Simulation summary

HSE06 gives a neutral missing Ga atom in gallium aluminum phosphide GaAl₅P₆ (space group R3, rhombohedral) (48-atom cell) a calculated widest gap near the Fermi level of 1.516 eV, a calculated gap between filled and empty levels of 0.834 eV, a net spin moment of the cell of 3 μB and a largest spin moment on one atom of 0.387 μB.

r2SCAN predicts that the scandium chromium sulfide Sc₃CrS₆ (space group R-3, rhombohedral) has a lattice constant a of 6.378 Å and a lattice constant c of 17.19 Å.

PBEsol predicts that a neutral missing Sn atom (next to 3 Ge and 1 Sn) in Sn₃GeSi₈ (space group P3m1, trigonal) (48-atom cell, from the pure elements) (remark: doubtful) has a formation energy of 1.26 eV.

vdW-DF3-opt1 gives a sheet of HfPt2S6 (space group R-3) (3 layers) a hole mass (harmonic mean over directions) of 0.839 m_e.